Formula; Symmetry; Case; measured; Theory; Remark; Result
ZrNbSi2As2; P4mm; point defect Si_i (q = 0), 24-atom supercell, elemental reference states; -; GGA-PBEsol; -; ΔEf 2.65 eV
PtTaNbS4Se2; Cm; -; -; HSE06+D3(BJ); -; calculated bandgap 0.00 eV
Hf2Zr2NbS10; P3m1; neutral Zr vacancy (site 1 of 2), 45-atom cell, from the pure elements; -; rVV10; doubtful: the cells may differ in a second way, such as a distortion that only some of them made, so their differences needn't come from the stated change; ΔEf 7.40 eV
GeAs2; Pbam; ultrathin sheet, 2-layer; bulk GeAs2 (orthorhombic GeAs2 type, Pbam): band gap = 1.06 eV; HSE06+D3(BJ); -; calculated bandgap 1.41 eV